Calculated properties

hydrogen loss from adsorbed CH3NCH (CH3NCH* → CH2NCH* + H*) on the Ni/Si-terminated NiSi(010) slab with bulk axes b < a < c | optB88-vdW//rev-vdW-DF2 (remark: not checked against measurements) | energy of reaction with all species adsorbed separately 0.12 eV
low-density a-InGaZnO4 model with ρ = 4.75 g·cm⁻³, H atom (neighbours Ga at 1.60 Å (which has 3 O), Zn at 1.77 Å (3 O); nearest O at 2.76 and 2.77 Å) at an O vacancy holding one H (charge -1; as H on metal; the missing O was bonded to 1 Ga and 3 Zn; nearest metals Ga at 1.7 Å, Zn at 1.8 Å, Zn at 2.1 Å, Ga at 3.7 Å and In at 3.7 Å) | HSE06 on r2SCAN geometries (remark: such values missed their lab check, which had only other elements; a learned potential made the glass; it may ionize in a larger cell; metals trap two of the electrons, and in HSE06 such forms are almost never as stable as charge +1) | quadrupolar coupling C_Q(²H) 0.076 MHz | quadrupolar asymmetry parameter ηQ 0.31
additional Sb atom in carbon-doped oxide (SiCOH) with one methyl per Si atom, charge 0, mean over cells | DD-PBE0 on r2SCAN geometries (remark: not checked against measurements; the glass is a bond-switching model; an electronic state is unsure) | ΔE‡ for 10 Å migration from the lowest-energy site 2.11 eV
non-crystalline HfO2 with 6.7 surface OH groups per square nanometer, (cyclopentadienyl)tris(dimethylamido)hafnium adsorbed on a full inhibitor layer of bis(dimethylamino)dimethylsilane (bound by SiMe2(NMe2)2 + H* → SiC4H12N* + C2H7N; 1.7 per nm²), 1.19 nm² cell, gas at 10 Pa | transition-state theory on ωB97M-V//r2SCAN+rVV10 (remark: not checked against measurements; one patch of a glass that a learned potential made; with estimated vibrations) | log₁₀ of the equilibrium fractional surface coverage of the undissociated molecule at 250 °C, reactions excluded -7.2